First-principles data

low quartz (SiO2), C_Si–F_O pair by DFT-HSE06 => pair binding energy ((C_Si–F_O) (q = +1) from C_Si (q = 0) + F_O (q = +1), > 0 is attractive) 2.11 eV, pair binding energy ((C_Si–F_O) (q = -1) from C_Si (q = 0) + F_O (q = -1), > 0 is attractive) 0.93 eV
orthorhombic SnTi3O8 (Immm, no. 71), Vac_O (q = 0), Wyckoff position 4j (0.5, 0, 0.31), O-rich limit by DFT-r2SCAN => formation energy 3.94 eV
monoclinic MnOF2(100) surface (P2_1/c, no. 14), half a layer of O termination above half a layer of O and F by DFT-r2SCAN => surface energy γ 0.28 J/m²
La2Al4O9 (Pbam), (010) surface, ending in La over 2 O and Al, from the bulk band edges by DFT-HSE06 => ionization potential (IP) 4.83 eV
tetragonal HfSiO4 (I4_1/amd, no. 141), As_i by DD-RSH-CAM => (0/−) acceptor level above the valence band 5.47 eV, (0/−) acceptor level below the conduction band 3.45 eV, (−/3−) transition level above the valence band 6.08 eV, (−/3−) transition level below the conduction band 2.84 eV
Cu1.75Au0.25O (Pn-3m), random alloy by DFT-HSE06 => calculated SOC-corrected band gap 1.74 eV, calculated bowing parameter b of the energy gap 0.63 eV, bowing parameter with spin-orbit coupling 0.54 eV
4H-SiC, Ge_Si–F_i pair by DFT-HSE06 => (+/−) transition level above the valence band 0.87 eV, (+/−) transition level below the conduction band 2.27 eV
OsSbSe (P21/c), Se vacancy, in the growth that favours it most by r2SCAN with HSE06 band edges (remark: further charges may be stable) => defect formation energy ΔH_D,q (q = -1, E_F = E_V) 4.57 eV, defect formation energy ΔH_D,q (q = -2, E_F = E_V) 5.54 eV, defect formation energy ΔH_D,q (q = -3, E_F = E_V) 7.36 eV, defect formation energy ΔH_D,q (q = -4, E_F = E_V) 9.31 eV